DFT results

At the DFT (r2SCAN) level, Pb4InTe5 (110) in I4/mmm (9.6 Å thin film) shows an electronic density of states near the Fermi level (within about 0.2 eV) of 0.200 states/eV per atom. According to r²SCAN+rVV10, TiSi2-type TiGe2 (010) (10.7 Å thin film) has an electronic density of states near the Fermi level (within about 0.2 eV) of 0.464 states/eV per atom. At the DFT (PBEsol) level, the (100) surface of B11 ZrAg in P4/nmm (3.4 Å film) shows an electronic density of states near the Fermi level (within about 0.2 eV) of 1.157 states/eV per atom. According to DFT (PBE), WTa2Si6 (001) in C222 (6.5 Å thin film) has an electronic density of states near the Fermi level (within about 0.2 eV) of 0.771 states/eV per atom. At the DFT (PBE) level, NbTiC2 in P4/mmm shows an electronic density of states near the Fermi level (within about 0.2 eV) of 0.319 states/eV per atom and an average Fermi velocity of 6.422 10⁵ m/s. At the DFT (PBEsol) level, CoMoSi in F-43m shows an electronic density of states near the Fermi level (within about 0.2 eV) of 1.293 states/eV per atom, an average Fermi velocity of 1.815 10⁵ m/s and a largest local spin magnetic moment μ_spin of 0.441 μB. According to DFT-LDA, AlCo2Nb (110) in P4/mmm (5.9 Å thin film) has an electronic density of states near the Fermi level (within about 0.2 eV) of 0.830 states/eV per atom. According to DFT (PBE), CoIrSi4 (11-20) in R-3m (7.8 Å thin film) has an electronic density of states near the Fermi level (within about 0.2 eV) of 0.515 states/eV per atom. According to DFT (PBE), Si5C2Ge3 in I-4m2 has an electronic density of states near the Fermi level (within about 0.2 eV) of 0.125 states/eV per atom. According to DFT (r2SCAN), CuIrBeLi (110) in F-43m (5.9 Å thin film) has an electronic density of states near the Fermi level (within about 0.2 eV) of 0.396 states/eV per atom. According to DFT (PBE), a (0001)-oriented film of Ni (about 8 Å thick, with palladium in place of the outermost nickel) has an electronic density of states near the Fermi level (within about 0.2 eV) of 1.289 states/eV per atom, a spin polarization near EF of -68.47 % and a largest local spin magnetic moment μ_spin of 0.800 μB. At the DFT-LDA level, the (010) surface of TiSi in Cmmm (8.1 Å film) shows an electronic density of states near the Fermi level (within about 0.2 eV) of 0.836 states/eV per atom.